Computed values

| Compound | Case | Method | Remark | Log10 of the net rate per site in s⁻¹, ignoring competing reactions (150 °C) | Log10 of the net rate per site in s⁻¹, ignoring competing reactions (250 °C) | Log10 of the net rate per site in s⁻¹, ignoring competing reactions (350 °C) |
|---|---|---|---|---|---|---|
| bare amorphous HfO2 | reaction [C6H5N]H* + Hf(NMe2)4 → [C6H5N]Hf(NMe2)3* + HNMe2 (Hf(NMe2)4 = tetrakis(dimethylamido)hafnium) at a full inhibitor layer of aniline (bound by aniline → C6H6N* + H*; 1.7 per nm²), 1.19 nm² cell, gas at 10 Pa | transition-state theory on HSE06-D3(BJ)//r2SCAN+rVV10 | not checked against measurements; one patch of a glass that a learned potential made; with estimated vibrations | -11.3 | -8.4 | -8.0 |